| formula | space group | system | functional | remark | result |
|---|---|---|---|---|---|
| monoclinic ZrPt2S2Se4 | Cm, #8 | substitutional Sb impurity at the S site (Sb_S) (next to 1 Pt and 2 Zr), 12.5% Sb-doped | r2SCAN+D3(BJ) | - | net spin moment of the cell 1 μB; largest spin moment on one atom 0.259 μB |
| rhombohedral BiRuF6 | R-3, #148 | substitutional Sn impurity at the Ru site (Sn_Ru), 1 in every 4 substituted | r2SCAN+D3(BJ)-ATM | - | net spin moment of the cell 2 μB; largest spin moment on one atom 0.489 μB |
| 2H-AgAlO2 | - | substitutional Pd impurity at the Al site (Pd_Al), 1 in every 8 substituted | r2SCAN+rVV10 | - | net spin moment of the cell 1 μB; largest spin moment on one atom 0.622 μB |
| Al8P3As4Sb | Pm | neutral Sb vacancy, 64-atom cell | LDA | doubtful: the moment doesn't fit the electron count, so bands are partly filled on this k-mesh | net spin moment of the cell 0.508 μB; largest spin moment on one atom 0.026 μB |
| α-Ga2O3 | R-3c | Cd substituting for Ga, 1 in 28 | r2SCAN+rVV10 | - | net spin moment of the cell 1 μB; largest spin moment on one atom 0.114 μB |
| monoclinic Li3TaO4 | P2/c, #13 | substitutional P impurity at the O site (P_O) (5-fold site), 1 in every 16 substituted | vdW-DF-cx | doubtful | net spin moment of the cell 0.110 μB; largest spin moment on one atom 0.062 μB |
| monoclinic Mg2Cd3STe4 | Cm, #8 | substitutional Cu impurity at the Cd site (Cu_Cd) (site 1 of 3), 1 in every 9 substituted | PBEsol | doubtful | net spin moment of the cell 0.297 μB; largest spin moment on one atom 0.066 μB |
| monoclinic Ba2Nb2O7 | P2_1, #4 | substitutional Sc impurity at the Ba site (Sc_Ba) (12-fold site), 1 in every 8 substituted | r2SCAN+D3(BJ)-ATM | doubtful | net spin moment of the cell 0.333 μB; largest spin moment on one atom 0.055 μB |
| ilmenite-type MgSiO3 | - | substitutional Br impurity at the O site (Br_O), 16.7% Br-doped | r2SCAN+D3(BJ) | - | net spin moment of the cell 1 μB; largest spin moment on one atom 0.126 μB |
| trigonal InGa2PAs2 | P3m1, #156 | neutral vacant In site (Va_In) (site 1 of 2), 36-atom supercell | HSE06 | doubtful | net spin moment of the cell 1 μB |
| t-LaVO4 | - | substitutional Ti impurity at the vanadium site (Ti_V), 1 in every 6 substituted | r²SCAN | - | net spin moment of the cell 1 μB; largest spin moment on one atom 0.158 μB |
| rhombohedral FrKCl2 | R-3m, #166 | neutral interstitial Li (Li_i), 28-atom supercell | SCAN | doubtful: the moment doesn't fit the electron count, so bands are partly filled on this k-mesh | net spin moment of the cell 0.750 μB; largest spin moment on one atom 0.028 μB |